Task: estimate the PET-OMat-S (machine-learned potential) result for Co2Ir3Ti3 (P-62m, hexagonal) (remark: without LO-TO splitting).
Answer: highest Γ-point phonon frequency 260 cm⁻¹

Q: What does DFT-r2SCAN give for In4NiPd2 (R-3m, rhombohedral)?
A: The min. optical phonon freq. at Γ (imag. as negative) is 73.17 cm⁻¹.

Q: What does WC give for BiIn4P3 (P-43m, cubic)?
A: The calculated Eg is 0.00 eV.

Task: estimate the DFT (LDA) result for KTl2TaO4 (Cm).
Answer: calculated smallest direct gap 3.190 eV

Task: estimate the PET-OMAD-S (machine-learned potential) result for Al2Ga3InN6 (Pmm2, orthorhombic).
Answer: polycrystalline shear modulus in the Voigt-Reuss-Hill approximation 90.68 GPa, VRH Young's modulus 231.9 GPa, ν_VRH 0.279, empirical Vickers hardness estimate 13.69 GPa, longitudinal sound speed in the polycrystalline material 7.349 km/s and polycrystalline transverse sound velocity 4.071 km/s

Task: estimate the DFT (LDA) result for AgPd5S (P4/mmm, tetragonal) (remark: doubtful).
Answer: average DOS within approximately ±0.2 eV of the Fermi level 0.523 states/eV per atom

Q: What does optB86b-vdW give for As2CoLaNi (I-4m2, tetragonal)?
A: The average DOS within approximately ±0.2 eV of the Fermi level is 0.932 states/eV per atom, the spin polarization near the Fermi level is -40.14 % and the highest spin magnetic moment among all atomic sites is 0.506 μB.

Task: estimate the DFT (LDA) result for Hf2PtTa3 (R-3m, rhombohedral).
Answer: average DOS within approximately ±0.2 eV of the Fermi level 0.734 states/eV per atom